First-principles data

Hg4Se3S in P-43m / DFT-HSE06 (remark: doubtful: it includes the strain energy of another functional's geometry) / energy of mixing ΔE_mix (reference states: HgSe and HgS, both in space group F-43m) 5.991 meV atom⁻¹